Cl diffusion in bulk bcc Mo was studied in RPBE (remark: the same calculation in r2SCAN missed its lab check), where its migration barrier of the Cl interstitial or interstitialcy equals 0.08 eV.